When V2Ru in I4/mmm is calculated with r²SCAN, the net magnetic moment is 0.0 μB per atom.

When KLi₃(NO₃)₄ in R32, no. 155 is calculated with r²SCAN, the net magnetic moment is 0.0 μB per atom.

When BaMgAlI7 in P1 is calculated with r2SCAN+rVV10, the net magnetic moment is 0.0 μB per atom.

When Rh₂Ir₇C in P3̄m1, no. 164 is calculated with r²SCAN, the net magnetic moment is 0.0 μB per atom.

When BiSbTe₃ in R3m, no. 160 is calculated with HSE06+D3, the net magnetic moment is 0.0 μB per atom.

When SrZn₂P₂ in P3̄m1, no. 164 is calculated with r²SCAN, the net magnetic moment is 0.0 μB per atom.

When YBeBr in P3̄m1, no. 164 is calculated with r2SCAN+rVV10, the net magnetic moment is 0.0 μB per atom.

We ran PBE on Ba₂CaGa in Cmcm, no. 63 and found that its net magnetic moment is 0.0 μB per atom.

We ran r2SCAN+D4 on NO₂ClF₂ in P1̄, no. 2 and found that its net magnetic moment is 0.0 μB per atom.

When MoTe₄Br in P1̄, no. 2 is calculated with r2SCAN+rVV10, the net magnetic moment is 0.0 μB per atom.

When Y3Pd2Pt4In3 in P-3m1 is calculated with r²SCAN, the net magnetic moment is 0.0 μB per atom.

We ran r²SCAN on NaThH₄ in P4/mmm, no. 123 and found that its net magnetic moment is 0.0 μB per atom.